According to r2SCAN+rVV10, Pt(MeCp)Me3 adsorbed on Si(100)-(2×1), with one H on each dimer atom (associative (non-dissociative) adsorption at 0.85 nm⁻²) (remark: not checked against measurements) has an Ead (negative values indicate attraction to the surface) of -0.52 eV. At the rev-vdW-DF2//r2SCAN+rVV10 level, ClF3 on non-crystalline Si3N4 with surface densities of 4.3 NH2 and 4.3 NH per nm² (associative (non-dissociative) adsorption at 0.86 nm⁻²) (remark: not checked against measurements; one small patch, and a learned potential made the glass; the surface is metastable, as it has a lower form; at best metastable, as a reacted form is lower in r2SCAN+rVV10) shows an Ead (negative values indicate attraction to the surface) of -1.59 eV.